Calculated properties

With DFT-PBE, we obtain for WMoGe2Si2 in P4mm an elastic constant C33 of 405.4 GPa, an elastic constant C44 of 168.9 GPa, a ν (Hill average) of 0.174, a polycrystalline P-wave velocity of 6.588 km/s, a polycrystalline transverse sound velocity of 4.138 km/s and a θ_D^el of 556.1 K.
With DFT-PBEsol, we obtain for CrMo3C2N2 in P-6m2 an elastic constant C33 of 866.0 GPa, an elastic constant C44 of 255.7 GPa, a ν (Hill average) of 0.224, a polycrystalline P-wave velocity of 9.102 km/s, a polycrystalline transverse sound velocity of 5.428 km/s and a θ_D^el of 843.7 K.
With DFT-PBE, we obtain for AlIn2GaO6 (aluminum indium gallium oxide) in R3 an elastic constant C33 of 230.8 GPa, an elastic constant C44 of 67.80 GPa, a max. Γ phonon freq. (computed cell) of 629.3 cm-1, an energy relative to the composition-weighted average of AlGa3O6 and AlIn3O6 in their R3 forms of 11.14 meV/atom, a ν (Hill average) of 0.290 and a polycrystalline P-wave velocity of 6.494 km/s.
With DFT (LDA), we obtain for Cd3HgSTe3 in P3m1 an elastic constant C33 of 80.23 GPa, an elastic constant C44 of 12.39 GPa and a ν (Hill average) of 0.364.